Simulation summary

[r2SCAN+rVV10] TaNb2Te5 [C2/m]: D_calc = 7.81 g/cc, E_compound − E_competing phases = 7 meV atom⁻¹, cohesive energy = 4.80 eV per atom, total DOS at the Fermi energy = 0.36 per eV per atom
[r²SCAN] Si₈Sr [R-3m]: D_calc = 2.66 g/cc, cohesive energy = 4.45 eV per atom, total DOS at the Fermi energy = 0.053 per eV per atom
[SCAN] SiI2F2 [Fmm2]: D_calc = 3.33 g/cc
[r2SCAN+rVV10] Cl₇SbZn [P-1]: D_calc = 3.05 g/cc, E_compound − E_competing phases = 10 meV atom⁻¹, cohesive energy = 2.59 eV per atom
[r2SCAN+rVV10] AlMoNbO₇ [C2/m]: D_calc = 4.22 g/cc, E_compound − E_competing phases = 78 meV atom⁻¹, cohesive energy = 6.29 eV per atom
[r²SCAN] LaMoN₃ [R3c]: D_calc = 7.00 g/cc, E_compound − E_competing phases = -7 meV atom⁻¹, cohesive energy = 5.88 eV per atom
[r2SCAN+rVV10] NiAs-type magnesium telluride [P6₃/mmc]: D_calc = 4.85 g/cc, cohesive energy = 3.17 eV per atom [observed: MgTe (phase not stated): cohesive energy 2.86 eV per atom (heats of formation); MgTe (wurtzite, P63mc): density 3.85 g/cm³]
[r²SCAN] bismuth cobaltite (BiCoO₃) [Pnma]: D_calc = 9.63 g/cc, cohesive energy = 4.31 eV per atom